{"compound": "Rb2NaRhCl6", "space_group": "P-3m1, No. 164", "method": "GGA-PBEsol", "hole effective mass (harmonic mean over directions) [m_e]": 3.335, "isotropic shear modulus μ (Hill approximation) [GPa]": 6.78, "Young's modulus E in the Hill approximation [GPa]": 16.88, "elastic stiffness c11 [GPa]": 27.25, "elastic stiffness c12 [GPa]": 8.09}